1. BiVO4 [Pbcn], (010) surface, 5.9 Å film: r2SCAN meta-GGA CBM depth below vacuum 4.6 eV
2. F1 P1 Ra1 Zn1 [#129], (1 0 1) slab, 7.6 Å film: r²SCAN+D4 CBM depth below vacuum 2.7 eV